When the gas-phase silylation Mo((CH3)3CN)2(N(CH3)2)2 + SiH4 → Mo((CH3)3CN)2(N(CH3)2)(SiH3) + HN(CH3)2 is calculated with transition-state theory with Eckart tunneling on PW6B95-D3(BJ)//ωB97X-D3(BJ) (remark: not checked against measurements), the log₁₀[k_∞(100 °C)/(cm³ molec⁻¹ s⁻¹)] is -31.8, the log₁₀[k_∞(200 °C)/(cm³ molec⁻¹ s⁻¹)] is -28.0, the log₁₀[k_∞(300 °C)/(cm³ molec⁻¹ s⁻¹)] is -25.5 and the log₁₀[k_∞(400 °C)/(cm³ molec⁻¹ s⁻¹)] is -23.7. When the gas-phase silylation Ru(MeCp)2 + SiH4 → Ru(MeCp)(SiH3) + MeCpH (MeCpH: 1-methylcyclopentadiene) is calculated with transition-state theory with Eckart tunneling on ωB97M-V//ωB97X-D3(BJ) (remark: not checked against measurements; in ωB97M-V at 300 °C it's limited by the products' separation, so only an upper bound), the log₁₀[k_∞(100 °C)/(cm³ molec⁻¹ s⁻¹)] is -47.5, the log₁₀[k_∞(200 °C)/(cm³ molec⁻¹ s⁻¹)] is -38.7, the log₁₀[k_∞(300 °C)/(cm³ molec⁻¹ s⁻¹)] is -32.9 and the log₁₀[k_∞(400 °C)/(cm³ molec⁻¹ s⁻¹)] is -28.8. We ran transition-state theory with Eckart tunneling on PW6B95-D3(BJ)//ωB97X-D3(BJ) on the gas-phase reaction Al(CH3CH(CH3)O)(CH3)2 + Si(CH3)(OSiH3)3 → Al(CH3)3 + Si(OSiH3)3(OCH(CH3)2) (second reactant: a molecular model of a methyl; surface modeled: a low-k organosilicate) (remark: not checked against measurements; another of the model's groups binds in the highest saddle, which may lie too low) and found that its log₁₀[k_∞(100 °C)/(cm³ molec⁻¹ s⁻¹)] is -25.1, its log₁₀[k_∞(200 °C)/(cm³ molec⁻¹ s⁻¹)] is -23.6, its log₁₀[k_∞(300 °C)/(cm³ molec⁻¹ s⁻¹)] is -22.6 and its log₁₀[k_∞(400 °C)/(cm³ molec⁻¹ s⁻¹)] is -21.9. We ran transition-state theory with Eckart tunneling on ωB97M-V//ωB97X-D3(BJ) on the gas-phase silylation Ta(N(CH3)2)5 + SiH4 → Ta(N(CH3)2)4(SiH3) + HN(CH3)2 (remark: not checked against measurements) and found that its log₁₀[k_∞(100 °C)/(cm³ molec⁻¹ s⁻¹)] is -31.4, its log₁₀[k_∞(200 °C)/(cm³ molec⁻¹ s⁻¹)] is -27.7, its log₁₀[k_∞(300 °C)/(cm³ molec⁻¹ s⁻¹)] is -25.2 and its log₁₀[k_∞(400 °C)/(cm³ molec⁻¹ s⁻¹)] is -23.5.